Computed values

Within r2SCAN+rVV10, CNMe adsorbed on α-cristobalite SiO2(101) with 4.9 single silanols per nm² (coverage 0.61 per nm², intact) is found to have a net Bader charge on the adsorbate of 0.05 e and a vacuum level shift on adsorption of -0.25 eV.

The vacancy–palladium complex (Vac_Ti–Pd_Ti) in rock-salt titanium nitride (in the lowest form on its migration path) was studied in RPBE (remark: a rival form or path lies close; not checked against measurements), where its lowest principal value of the elastic dipole (positive if it expands the crystal) equals 2.8 eV, its middle principal value of the elastic dipole (positive if it expands the crystal) equals 6.3 eV and its highest principal value of the elastic dipole (positive if it expands the crystal) equals 7.3 eV.

Within r2SCAN + SOC, Y2Ni2In (P4/mbm) (r2SCAN structure) is found to have a mean Fermi velocity of 4.42 ×10⁵ m/s.

Within r2SCAN + defect scattering theory, Ag on Nb's site in Nb (Im-3m) is found to have a residual resistivity in the dilute limit of 3.45 μΩ cm per at.%.